Simulation summary

Q: What does PBEsol give for the band of the rock of CH3 bonded to N (the 4th highest in wavenumber of 4 such; one mode per cell) at the reacting site after the step N-H* + SiMe2(NMe2)2 → N-SiMe2(NMe2)* + HNMe2 on β-phase Si3N4 (0001) surface with areal densities of 6.0 NH2/nm² and 6.0 NH/nm² (1.5 nm² supercell) (remark: not checked against measurements; the product may have lower forms)?
A: The absolute IR intensity A per cell (E-field perpendicular to the surface) is 0.1 km/mol.

Task: estimate the r2SCAN+rVV10 result for the band of the Si-C stretch of CH3 bonded to Si (mixed with the motion of the slab's own bonds; 9 modes per cell) on Si(111), with one CH3 on each top Si atom (1.2 nm² cell) (remark: not checked against measurements; this method's intensities are noisy on Si and Ge, and weak ones by twofold or more).
Answer: absolute IR intensity A per cell (E-field perpendicular to the surface) 23 km/mol

Q: What does PBEsol give for the band of the rock of CH3 bonded to Si (the highest in wavenumber of 3 such; 3 modes per cell) at the reacting site after the step O-H* + SiMe3(NMe2) → O-SiMe3* + HNMe2 on hydroxylated wurtzite ZnO(0001) (5.6 bridging OH/nm²) (1.1 nm² supercell) (remark: not checked against measurements; the slab has an unscreened polarization field; the product may have lower forms; rough, from few k-points)?
A: The per-cell infrared absorption intensity summed over x and y in the surface plane is 260 km/mol.

Task: estimate the PBEsol result for the band of the rock of CH3 bonded to N (mixed with the antisymmetric deformation of CH3 bonded to N; the highest in wavenumber of 3 such; one mode per cell) at the reacting site after the step O-H* + Mo(NtBu)2(NMe2)2 → O-Mo(NtBu)2(NMe2)* + HNMe2 on hydroxylated α-cristobalite SiO2(101) (single silanols, 4.9 OH/nm²) (1.6 nm² supercell) (remark: not checked against measurements; the product may have lower forms).
Answer: absolute IR intensity A per cell (E-field perpendicular to the surface) 0.1 km/mol

Q: What does PBEsol give for the band of the Ga-F stretch of F bonded to Ga (3 modes per cell) on GaN(0001), with three F for every four top Ga atoms (1.0 nm² supercell) (remark: not checked against measurements; the slab has an unscreened polarization field)?
A: The absolute IR intensity A per cell (E-field perpendicular to the surface) is 75 km/mol.

Task: estimate the r2SCAN+rVV10 result for the band of the symmetric Si-C stretch of CH3 bonded to Si (one mode per cell) at the reacting site after the step O-H* + SiMe3Cl → O-SiMe3* + HCl on (-111) facet of monoclinic HfO2 hydroxylated to 2.3 terminal and 2.3 bridging OH sites per nm² (1.3 nm² supercell) (remark: not checked against measurements; the product may have lower forms).
Answer: absolute IR intensity A per cell (E-field perpendicular to the surface) 0.7 km/mol

Q: What does rev-vdW-DF2 give for the band of the bend of OH bonded to three Al (the higher in wavenumber of 2 such; 7 modes per cell) on hydroxylated α-Al2O3(0001) (5.1 terminal OH/nm², 5.1 bridging OH/nm²) (1.4 nm² supercell) (remark: not checked against measurements)?
A: The absolute IR intensity A per cell (E-field perpendicular to the surface) is 180 km/mol.

Task: estimate the PBEsol result for the band of the rock of GeH3 bonded to Si (mixed with the motion of the slab's own bonds; 2 modes per cell) at the reacting site after the step GeH4(g) → GeH3* + H* (at the two atoms of one dimer (bare Si and bare Si)) on clean Si0.25Ge0.75(001)-2×1 (2.5 nm² cell) (remark: not checked against measurements; the product may have lower forms).
Answer: absolute IR intensity A per cell (E-field perpendicular to the surface) 0.8 km/mol

Task: estimate the r2SCAN+rVV10 result for the band of the Al-Cl stretch of Cl bonded to Al and Mo (mixed with the motion of the slab's own bonds; 3 modes per cell) at the reacting site after the step MoOCl4 → MoOCl3* + Cl* on adsorbate-free Al(111) (1.1 nm² supercell) (remark: not checked against measurements; the product may have lower forms).
Answer: absolute IR intensity A per cell (E-field perpendicular to the surface) 12 km/mol

Q: What does PBEsol give for the band of the Ge-H stretch of GeH bonded to three Ge (one mode per cell) at the reacting site after the step Ge-H* + HfCl4 → Ge-HfCl3* + HCl on Ge(100)-(2×1), with one H on each dimer atom (1.3 nm² cell) (remark: not checked against measurements; the product may have lower forms)?
A: The absolute IR intensity A per cell (E-field perpendicular to the surface) is 14 km/mol.

Task: estimate the rev-vdW-DF2 result for the band of the in-plane vibration of H bonded to three Ru (2 modes per cell) at the reacting site before the step F* + H* → HF (earlier: HF dissociates at a bond to H) on adsorbate-free Ru(0001) (1.0 nm² supercell) (remark: not checked against measurements).
Answer: absolute IR intensity A per cell (E-field perpendicular to the surface) 0.0 km/mol

Task: estimate the r2SCAN+rVV10 result for the band of the bend of NH bonded to three Ti (mixed with the skeletal bend at NH bonded to three Ti; the 3rd highest in wavenumber of 3 such; 17 modes per cell) on TiN(111), with a full layer of NH in the places of the next N (0.9 nm² cell) (remark: not checked against measurements; an idealized termination).
Answer: absolute IR intensity A per cell (E-field perpendicular to the surface) 0.1 km/mol